Calculated properties

- IGZO (InGaZnO4), O PKA, layered, Ga/Zn ordered, cell edges b < a < c, bound to 1 Ga and 3 In, 182 atoms in the cell, 0 K, PKA direction [-1 0.49 -0.37] (60° from the nearest bond direction), aimed 0.8 Å wide of the Zn atom 3.7 Å ahead, one 20.6 eV recoil trajectory: PBEsol on r²SCAN geometries (remark: not checked against measurements; may be off, as a trajectory didn't conserve energy well; may depend on the k-points and the cell's size) maximum potential energy along the trajectory relative to the perfect crystal 14.78 eV
- (101)-oriented α-cristobalite SiO2 with 4.9 single surface silanol groups per square nanometer, etch step (*NH)2(*O)SiF + CH3F(g) → (*NH)2SiF2 + *OCH3 (CH3F breaking the Si-O back bond; NH in place of two of the site's O neighbours), simulation cell of 1.63 nm²: RPBE//r²SCAN+rVV10 (remark: not checked against measurements) E_rxn (product minus isolated reactants) 1.38 eV